First-principles data

cerium-doped HfO₂, monoclinic P21/c polymorph, 12.5% cation-site doping, epitaxial constraint: polar phase (001), biaxial strain +2%, orientation of lowest energy for this phase, 1 SQS, Hf₂₈Ce₄O₆₄ / r2SCAN+rVV10 (remark: not checked against measurements) / minimum pseudocubic lattice parameter 5.171 Å / intermediate pseudocubic lattice constant 5.174 Å / longest pseudocubic lattice parameter 5.378 Å
tetragonal Hf₀.₅Zr₀.₅O₂ in P42/nmc with Al at 12.5% and Si at 6.25% of the cation sites and O vacancies at 3.12% of the O sites for charge neutrality, unstressed, disorder represented by a single Hf₁₃Zr₁₃Al₄Si₂O₆₂ quasirandom cell / r2SCAN+rVV10 (remark: not checked against measurements; the tetragonal cell is distorted, and is tetragonal only on average) / minimum pseudocubic lattice parameter 5.001 Å / intermediate pseudocubic lattice constant 5.041 Å / longest pseudocubic lattice parameter 5.195 Å